formula; space group; theory; modulus of rigidity (Hill average) [GPa]; polycrystalline Young's modulus (Hill) [GPa]; elastic stiffness coefficient c11 [GPa]; elastic stiffness coefficient c12 [GPa]; elastic stiffness coefficient c13 [GPa]
As2OSr4; I4mm; GGA-PBEsol; 33.99; 83.42; 113.1; 17.94; 26.46